Computed values

| Crystal | Symmetry | Case | Method | Remark | a_iso(²⁷Al) [MHz] | ²⁷Al dipolar hyperfine coupling b (A∥ = a_iso + 2b) [MHz] |
|---|---|---|---|---|---|---|
| wurtzite AlN | P63mc | W on Al's site, charge +2, spin 1/2, about Cs symmetry, nucleus: Al with 4 N at 1.85 to 1.99 Å, 3.05 Å from the atom with the most spin, mean of 2 alike | r2SCAN on HSE06 geometries | the isotropic part lacks core polarization | 8.40 | 0.62 |
| alpha-Al2O3 | R-3c | Ca on Al's site next to interstitial H, charge +2, spin 1, about C1 symmetry, nucleus: Al with 6 O at 1.80 to 2.19 Å, 2.19 Å from the atom with the most spin | HSE | the isotropic part lacks core polarization | -11.6 | 0.26 |